RuCo3CuAl3 in P4mm, neutral vacancy on the Al sublattice (VAl) (next to 9 Al, 1 Co and 4 Ru), 32-atom supercell, referenced to the pure elements
functional: r2SCAN meta-GGA
E_f: 2.86 eV

stannite Cu2CdSiTe4 in I-42m, Ge replacing Te (GeTe), 25% Ge-doped
functional: r2SCAN meta-GGA
lattice parameter a: 5.969 Å
c lattice constant: 11.88 Å
average distance from the dopant site to its 4 nearest neighbors: 2.443 Å
change in cell volume per atom: -5.688 %

Pt4Sn3GeSe4 in P1
functional: HSE06 hybrid DFT
theoretical energy gap: 0.62 eV

CaCuO2 in Cmcm, neutral vacancy on the Ca sublattice (VCa), periodic cell with 32 atoms
functional: N12
density of states N(E) averaged over approximately EF ± 0.4 eV: 0.202 states/eV per atom